Calculated properties

Σ5 (100) twist grain boundary in Mo (structure 2) by LDA (SIESTA, on a learned potential's structure, single-ζ) -> specific grain boundary resistance 0.7436 fΩ m²